First-principles data

r2SCAN on r2SCAN+rVV10 geometries run on bare C54-TiSi2(001), surface Ti atom (bonded to 8 Si, and to O of the adsorbate; 0.1 Å above the adsorbate-free surface's top heavy atom; one of 2 alike) beside reacted MoO2Cl2 (split into ClMoO2 (on Si and Ti) and Cl (on Ti)), coverage 0.64 per nm² (remark: the thin slab distorts; the surface is metastable, as it has a lower form; other products may be lower) finished: Bader atomic charge q(Ti) in the electronic ground state = 1.46 e, final-state Bader charge of Ti, including the core-hole charge = 1.05 e, peak-to-peak variation of the initial-state titanium 2p3/2 shift among like atoms = 0.08 eV